Ru(0001), with a quarter layer of O in hcp hollows (2×2), surface Ru atom (bonded to H and 9 Ru, and to Si of the adsorbate; 1.2 Å below the adsorbate-free surface's top heavy atom) beside reacted SiH3(NMe2) (split into C2H7NSi (on Ru) and 2 × H (on Ru)), coverage 0.99 per nm² / r2SCAN on r2SCAN+rVV10 geometries (remark: other products may be lower) / Ru Bader charge (ground state): -0.13 e / final-state partial charge on Ru from Bader analysis, including the charge of the core hole: -0.41 e
clean (110) surface of RuAl, surface Ru atom (bonded to 6 Al and 4 Ru, and to 2 C and Ru of the adsorbate; 0.3 Å above the adsorbate-free surface's top heavy atom) beside reacted RuCp2 (split into C10H9Ru (on Al and Ru) and H (on Ru)), adsorbed at an areal density of 1.00/nm² / r2SCAN on r2SCAN+rVV10 geometries (remark: other products may be lower) / Ru Bader charge (ground state): -1.27 e / final-state partial charge on Ru from Bader analysis, including the charge of the core hole: -1.20 e